Calculated properties

Calculations on Zr3Ti3MgSe2 (zirconium titanium magnesium selenide) in P-62m with HSE (remark: doubtful: it includes the strain energy of another functional's geometry) yield an E_f of -0.58 eV atom⁻¹.
With DFT-LDA, we obtain for ScTa2Zn6 intermetallic in P6/mmm (remark: doubtful: it includes the strain energy of another functional's geometry) an E_f of -0.09 eV atom⁻¹.